Simulation summary

According to r2SCAN+rVV10, the band of the symmetric N-C stretch of CH3 bonded to N (3 modes per cell) at the reacting site after the step Hf-O-H* + Hf(NMe2)4 → Hf-O-Hf(NMe2)3* + HNMe2 (earlier: HfCl4 binds at O-H and loses Cl as HCl, then H2O replaces the grafted group's Cl with OH, releasing HCl (three times)) on α-cristobalite SiO2(101) with 4.9 single silanols per nm² (1.6 nm² cell) (remark: not checked against measurements; the product may have lower forms) has an infrared intensity (per cell, field normal to the surface) of 130 km/mol.